First-principles data

rhombohedral BaCe<sub>2</sub>EuO<sub>6</sub> (R3) was studied in r2SCAN meta-GGA, where its density equals 6.46 g/cm³ and its cohesive energy equals 6.34 eV/atom.